DFT results

| formula | space group | functional | spin splitting of the valence band [meV] | valence-band spin-splitting coefficient α [eV Å] | conduction-band split-off energy [eV] | conduction band spin-splitting energy [meV] | SOC-induced spin-splitting parameter α (conduction band) [eV Å] |
|---|---|---|---|---|---|---|---|
| YTaON2 | P1 | r2SCAN with spin–orbit coupling | 7 | 0.06 | 0.25 | 10 | 0.22 |